Calculated properties

transition-state theory on HSE06-D3(BJ)//r2SCAN+rVV10 run on a-SiO2 (4.1 OH/nm²), reaction O-[C3H9Si]* + Ru(EtCp)(dmpd) → O-Ru(EtCp)* + [C3H9Si]dmpd (Ru(EtCp)(dmpd) = (2,4-dimethylpentadienyl)(ethylcyclopentadienyl)ruthenium) at a full inhibitor layer of (dimethylamino)trimethylsilane (bound by SiMe3(NMe2) + H* → SiC3H9* + C2H7N; 2.8 per nm²), 1.45 nm² slab cell, gas phase at 10 Pa (remark: not checked against measurements; from a constrained structure, not a true saddle; one patch of a glass that a learned potential made; the final products' energy is unknown; the slab has a lower form; with estimated vibrations) finished: lg(r_net / s⁻¹) per site, competing pathways excluded, T = 150 °C = -44.9, lg(r_net / s⁻¹) per site, competing pathways excluded, T = 250 °C = -36.7, lg(r_net / s⁻¹) per site, competing pathways excluded, T = 350 °C = -31.0